Simulation summary

HSE06 predicts that the HfV$_3$In$_2$C$_2$(11-20) surface [P3m1] (film thickness 4.6 Å) (remark: doubtful: it includes the strain energy of another functional's geometry) has a surface energy of 2.0 J/m2.
optB88-vdW gives the (11-20) surface of TaVMoC2 [R3m] (4.5 Å film) (remark: doubtful: it includes the strain energy of another functional's geometry) a surface energy of 3.3 J/m2.
HISS predicts that the (010) surface of LiLa2NbO6 [P21/c] (8.6 Å film) (remark: doubtful: it includes the strain energy of another functional's geometry) has a surface energy of 1.1 J/m2.
LDA predicts that the BaHfWN$_4$(100) surface [P2$_1$/m] (film thickness 10.8 Å) (remark: doubtful: it includes the strain energy of another functional's geometry) has a surface energy of 1.2 J/m2.
PET-MAD-S 1.6 (machine-learned potential) predicts that the (110) surface of Ba4SrAu5 [P4/mmm] (11.0 Å film) has a surface energy of 0.5 J/m2.
r2SCAN+SOC predicts that the (110) surface of Hf5Ru4In [P4/mmm] (6.7 Å film) (remark: doubtful: it includes the strain energy of another functional's geometry) has a surface energy of 2.2 J/m2.
PBEsol predicts that the NaCuC$_2$(110) surface [P4/mmm] (film thickness 7.9 Å) has a surface energy of 0.2 J/m2.
MS0 gives the CsAuSe$_2$S(001) surface [C2/c] (film thickness 7.0 Å) (remark: doubtful: it includes the strain energy of another functional's geometry) a surface energy of 0.1 J/m2.
LDA predicts that the NaLuO$_2$(10-10) surface [R-3m] (film thickness 5.7 Å) (remark: doubtful: it includes the strain energy of another functional's geometry) has a surface energy of 2.2 J/m2.
HSE06 predicts that the BeHgS$_2$(010) surface [Pmn2$_1$] (film thickness 15.3 Å) has a surface energy of 0.3 J/m2.
PBEsol gives the Cd$_4$ZnS$_4$Se(010) surface [Imm2] (film thickness 8.1 Å) a surface energy of 0.4 J/m2.
HSE06 predicts that the (11-20) surface of VNbCSn [P-6m2] (6.3 Å film) (remark: doubtful: it includes the strain energy of another functional's geometry) has a surface energy of 2.1 J/m2.
r2SCAN predicts that the Pb$_3$SnSe$_4$(100) surface [I4/mmm] (film thickness 15.2 Å) (remark: doubtful) has a surface energy of 0.2 J/m2.
LDA predicts that the MgPb$_4$Se$_5$(100) surface [C2/m] (film thickness 6.1 Å) (remark: doubtful: it includes the strain energy of another functional's geometry) has a surface energy of 0.5 J/m2.
vdW-DF-C09 predicts that the Co$_4$Ni(110) surface [I4/m] (film thickness 3.9 Å) (remark: doubtful: it includes the strain energy of another functional's geometry) has a surface energy of 3.7 J/m2.
HSE06 predicts that the Ge$_3$C$_2$(110) surface [Imm2] (film thickness 11.4 Å) (remark: doubtful: it includes the strain energy of another functional's geometry) has a surface energy of 1.8 J/m2.